{"formula": "InGa2B2P5", "sg": "R3m", "xc": "LDA", "remark": "doubtful: it includes the strain energy of another functional's geometry", "formation energy [eV/atom]": -0.07}
{"formula": "Mo2Sn2Se7S", "sg": "#6", "xc": "r²SCAN+rVV10", "formation energy [eV/atom]": -0.32}
{"formula": "CsPbBr3", "sg": "Cmcm", "xc": "r2SCAN", "formation energy [eV/atom]": -1.61}
{"formula": "Mg2SiGeO6", "sg": "#12", "xc": "RPA@r²SCAN", "formation energy [eV/atom]": -2.58}
{"formula": "Mg5ZnSc3As6", "sg": "R3", "xc": "HSE06", "remark": "doubtful: it includes the strain energy of another functional's geometry", "formation energy [eV/atom]": -0.83}
{"formula": "Ba4Zn2AgAl", "sg": "Pmm2", "xc": "r2SCAN", "formation energy [eV/atom]": -0.20}
{"formula": "RbCdBiBr5Cl", "sg": "#1", "xc": "LAK", "remark": "doubtful: it includes the strain energy of another functional's geometry", "formation energy [eV/atom]": -1.39}
{"formula": "Ga2AlAs3", "sg": "#9", "xc": "HSE06", "formation energy [eV/atom]": -0.51}
{"formula": "Ir3Fe3Ni", "sg": "Cmcm", "xc": "PET-OMat-S (machine-learned potential)", "remark": "not the ground state", "formation energy [eV/atom]": 0.01}
{"formula": "MnAs2F12", "sg": "#2", "xc": "r2SCAN", "remark": "doubtful: it includes the strain energy of another functional's geometry", "formation energy [eV/atom]": -2.41}
{"formula": "Pd2Ni3PtSi4", "sg": "#38", "xc": "PBEsol", "formation energy [eV/atom]": -0.58}
{"formula": "HfZr3Zn2In5", "sg": "#6", "xc": "r2SCAN", "formation energy [eV/atom]": -0.36}
{"formula": "Ba6Sn3AlIn2", "sg": "#8", "xc": "PET-OMat-S (machine-learned potential)", "formation energy [eV/atom]": -0.41}
{"formula": "Nb4Co6GaGe", "sg": "#187", "xc": "r2SCAN", "formation energy [eV/atom]": -0.20}
{"formula": "Ag3BiO4", "sg": "#218", "xc": "MACE-MPA-0 (machine-learned potential)", "formation energy [eV/atom]": -0.52}
{"formula": "Sn6As2PSe6", "sg": "#12", "xc": "PET-MAD-S 1.6 (machine-learned potential)", "remark": "doubtful: it includes the strain energy of another functional's geometry", "formation energy [eV/atom]": -0.23}
{"formula": "Fe6AlGa2B6", "sg": "#12", "xc": "r2SCAN", "formation energy [eV/atom]": -0.21}
{"formula": "Hf4IrAs", "sg": "#124", "xc": "MS-PBEl", "remark": "doubtful: it includes the strain energy of another functional's geometry", "formation energy [eV/atom]": -0.76}
{"formula": "YScZr6Cu4", "sg": "#107", "xc": "PBEsol", "formation energy [eV/atom]": -0.11}
{"formula": "BaScCuSe3", "sg": "P21/m", "xc": "PBEsol", "formation energy [eV/atom]": -1.51}
{"formula": "MgScZr2", "sg": "#25", "xc": "LDA", "remark": "doubtful: it includes the strain energy of another functional's geometry", "formation energy [eV/atom]": 0.05}
{"formula": "NbNi2Al5", "sg": "#139", "xc": "r2SCAN", "formation energy [eV/atom]": -0.56}
{"formula": "Hf5ZrZn2O2", "sg": "#38", "xc": "MACE-MPA-0 (machine-learned potential)", "formation energy [eV/atom]": -1.20}
{"formula": "In4Se3S", "sg": "P2/m", "case": "sheet, 1 layer", "xc": "rVV10", "formation energy [eV/atom]": -0.44}